First-principles data

Crystal; System; Theory; Remark; Result
clean (111) surface of copper; "N atom (bonded to 2 C and Hf; N-C 1.45 Å, N-Hf 2.04 Å) of intact adsorbed Hf(NEtMe)4, adsorbate coverage of 0.67 per nm²"; r²SCAN ΔSCF on r²SCAN+rVV10 geometries; not checked against measurements; "core-level N 1s binding-energy shift (relative to N bonded to 2 C and Hf in gaseous Hf(NEtMe)4, after adding the adsorbate-free surface's work function) -0.01 eV; initial-state part of the N 1s shift (relative to N bonded to 2 C and Hf in gaseous Hf(NEtMe)4, after adding the adsorbate-free surface's work function) 1.98 eV; final-state (screening) part of the N 1s shift (relative to N bonded to 2 C and Hf in gaseous Hf(NEtMe)4, after adding the adsorbate-free surface's work function) -1.99 eV"
am-HfO2 with a surface OH concentration of 6.7 per nm²; N atom (bonded to H and 2 C, and to Hf of the surface) of intact adsorbed HNEt2, adsorbate coverage of 0.84 per nm²; PBEsol ΔSCF on r²SCAN+rVV10 geometries; "not checked against measurements; one small patch, and a learned potential made the glass"; core-level N 1s binding-energy shift (relative to N bonded to H and 2 C in gaseous HNEt2) -0.21 eV
bare GaN(10-10); "N atom (in C6H16NSi; bonded to 2 C and Si, and to Ga of the surface) of reacted SiH3(NiPr2) (split into C6H16NSi (on Ga and N) and H (on Ga)), coverage 1.01 per nm²"; PBEsol ΔSCF on r²SCAN+rVV10 geometries; "not checked against measurements; other products may be lower"; ΔE_B(N 1s) relative to gaseous SiH3(NiPr2) (reference N bound to 2 C and Si) 0.72 eV
junction of amorphous HfO2 and amorphous SiO2 between TiN(001) slabs with its oxygen content raised by 1.7 atoms per square nanometer; "N atom (bonded to 6 Ti at 2.07 to 2.12 Å; 3.0 Å from the defect's centre; 2.1 Å into the electrode from the electrode's outer plane against the amorphous HfO2) at an N vacancy (4.2 Å into the electrode from the electrode's outer plane against the amorphous HfO2) in a stack"; LAK ΔSCF on r²SCAN geometries; "atoms' shifts narrowly missed their lab check; one small model of the interface; the stack has a lower, rebuilt form"; N 1s BE shift vs. the same atom without the defect 0.10 eV
gaseous methylhydrazine (MeNHNH2); N atom (bonded to H, N and C), isolated molecule; all-electron r²SCAN ΔSCF on r²SCAN+rVV10 geometries; -; XPS chemical shift of N 1s vs. N bonded to 3 H in NH3(g) 0.19 eV
TiN(001)/a-HfO2/TiN(001) (+5.2 O/nm²); "N atom (bonded to 5 Ti at 2.06 to 2.10 Å; 3.0 Å from the defect's centre; 4.3 Å into the electrode from the electrode's other outer plane) at an N vacancy (4.3 Å into the electrode from the electrode's outer plane) in a stack"; r²SCAN ΔSCF; "atoms' shifts narrowly missed their lab check; one small model of the interface; the stack has a lower, rebuilt form; includes a wider rearrangement of the stack"; N 1s BE shift vs. the same atom without the defect -0.67 eV
Al0.25Ga0.75N/GaN(0001) with the Al0.25Ga0.75N coherently strained to the substrate; "N atom (bonded to 4 Ga at 1.88 to 1.98 Å; 3.2 Å from the defect's centre; 1.6 Å into the GaN from the interface at the Ga face (0001) of GaN) at an N vacancy with added F (charge +2; 1.6 Å into the GaN from the interface at the Ga face (0001) of GaN) in a stack"; HSE06 ΔSCF; "atoms' shifts narrowly missed their lab check; one small model of the interface; the alloy is an ordered stand-in"; N 1s BE shift vs. the same atom without the defect 0.92 eV
SiO2/Al0.25Ga0.75N structure with polar interfaces; "N atom (bonded to 1 Al at 1.81 Å and 3 Ga at 1.92 to 2.02 Å; 2.0 Å from the defect's centre; 1.5 Å into the Al0.25Ga0.75N from the interface at the metal face (0001) of Al0.25Ga0.75N) at a Ga dangling bond (backed by three N) (charge 0; spin moment 1 μB; 0.5 Å into the Al0.25Ga0.75N from the interface at the metal face (0001) of Al0.25Ga0.75N) in a stack"; r²SCAN ΔSCF on HSE06 geometries; "atoms' shifts narrowly missed their lab check; one small model of the interface; the mean of any spin-split line"; N 1s BE shift vs. the same atom without the defect -0.15 eV
SiO2 on Si3N4; "N atom (bonded to 3 Si at 1.71 to 1.75 Å; 2.8 Å from the defect's centre; 6.4 Å into the amorphous Si3N4 from the other interface) at an N vacancy (charge +1; 6.2 Å into the amorphous Si3N4 from the interface) in a stack"; r²SCAN ΔSCF on HSE06 geometries; "atoms' shifts narrowly missed their lab check; one small model of the interface"; nitrogen 1s binding energy minus its average over the interior of the amorphous Si3N4 lacking the defect 0.55 eV
α-quartz SiO2(10-10) (vicinal silanol density 7.6 nm⁻²); "N atom (in C5H16NSi, which has no bond to the surface; bonded to H, 2 C and Si; donating an H bond to O) of reacted SiMe3(NMe2) (turned into C5H16NSi (with H from the slab, with no bond to the surface)), adsorbate coverage of 0.76 per nm²"; PBEsol ΔSCF on r²SCAN+rVV10 geometries; "not checked against measurements; other products may be lower"; N 1s core-electron binding energy (CEBE) relative to that of N with 2 C and one Si as bonded neighbours in the free Me3SiNMe2 molecule 2.43 eV
clean C54-TiSi2(001); "N atom (in C4H10N; bonded to 2 C, and to Si and Ti of the surface) of reacted Ta(NtBu)(NEt2)3 (split into C12H29N3Ta (on Si and Ti) and C4H10N (on Si and Ti)), adsorbate coverage of 0.64 per nm²"; RPBE ΔSCF on r²SCAN+rVV10 geometries; "not checked against measurements; the thin slab distorts; the surface is metastable, as it has a lower form; other products may be lower"; core-level N 1s binding-energy shift (relative to N bonded to 2 C and Ta in gaseous Ta(NtBu)(NEt2)3, after adding the adsorbate-free surface's work function) -0.48 eV
SiO2 on the polar faces of GaN; "N atom (bonded to 3 Ga at 1.83 to 1.84 Å; 0.0 Å from the defect's centre; 1.0 Å into the GaN from the interface at the N face (000-1) of GaN) at an N dangling bond (backed by three Ga) (charge -1; 1.0 Å into the GaN from the interface at the N face (000-1) of GaN) in a stack"; HSE06 ΔSCF; "atoms' shifts narrowly missed their lab check; one small model of the interface"; N 1s BE shift vs. the same atom without the defect -2.68 eV
bare, unpassivated (10-10) AlN; N atom (bonded to N and O) of intact adsorbed N2O, adsorbate coverage of 1.08 per nm²; r²SCAN ΔSCF on r²SCAN+rVV10 geometries; "not checked against measurements; less sure, as electrons probably drifted into a level that the hole pulls down"; "core-level N 1s binding-energy shift (relative to N bonded to N and O in gaseous N2O) -7.06 eV; final-state (screening) part of the N 1s shift (relative to N bonded to N and O in gaseous N2O) -3.23 eV"
Si3N4/GaN structure with polar interfaces; "N atom (bonded to 3 Ga at 1.84 to 1.86 Å; 2.6 Å from the defect's centre; 0.9 Å into the GaN from the interface at the N face (000-1) of GaN) at interstitial H (charge -1; 1.0 Å into the amorphous Si3N4 from the interface at the N face (000-1) of GaN) in a stack"; PBEsol ΔSCF on HSE06 geometries; "atoms' shifts narrowly missed their lab check; one small model of the interface"; "N 1s core-level shift (CLS) from the mean binding energy inside the GaN in the absence of the defect -1.42 eV; initial-state contribution to the N 1s core-level shift relative to the mean line position inside defect-free GaN -1.51 eV; final-state contribution to the N 1s binding-energy shift relative to the mean line inside defect-free GaN 0.09 eV"
am-InGaZnO4 with a surface OH concentration of 6.9 per nm²; "N atom (in C4H13N2OZr; bonded to 2 C and Zr, and to Ga of the surface) of the adsorbed product of the step O-Zr(NMe2)3* + H2O → O-Zr(NMe2)2(OH)* + HNMe2 (earlier: Zr(NMe2)4 binds at O-H and loses NMe2 as HNMe2), adsorbate coverage of 0.86 per nm²"; PBEsol ΔSCF on r²SCAN+rVV10 geometries; "not checked against measurements; one small patch, and a learned potential made the glass; the surface is metastable, as it has a lower form; the product may have lower forms"; ΔE_b(N 1s) vs. gas-phase Zr[N(CH3)2]4 (N bonded to 2 C and Zr) 0.61 eV
bare Ru(0001); N atom (bonded to 2 H and C, and to Ru of the surface) of intact adsorbed (3-aminopropyl)triethoxysilane, coverage 0.63 per nm²; r²SCAN ΔSCF on r²SCAN+rVV10 geometries; not checked against measurements; "core-level N 1s binding-energy shift (relative to N bonded to 2 H and C in gaseous APTES, after adding the adsorbate-free surface's work function) 0.24 eV; initial-state part of the N 1s shift (relative to N bonded to 2 H and C in gaseous APTES, after adding the adsorbate-free surface's work function) 3.28 eV; final-state (screening) part of the N 1s shift (relative to N bonded to 2 H and C in gaseous APTES, after adding the adsorbate-free surface's work function) -3.04 eV"